rhombohedral ordered Cd<sub>0.6</sub>Zn<sub>0.4</sub>Se<sub>0.4</sub>Te<sub>0.6</sub> [R3m] was studied in HISS, where its cell volume per atom equals 30 Å³/atom. HfZrRu2Sb2 [P-4m2] (+1.2% uniaxial strain along [110]) was studied in HSEsol, where its cell volume per atom equals 20 Å³/atom. In2Al2AsSb3 [P-4m2] was studied in GAM, where its cell volume per atom equals 33 Å³/atom. Within LDA, monoclinic Na<sub>2</sub>N<sub>2</sub>Cl [C2/m] is found to have a cell volume per atom of 16 Å³/atom.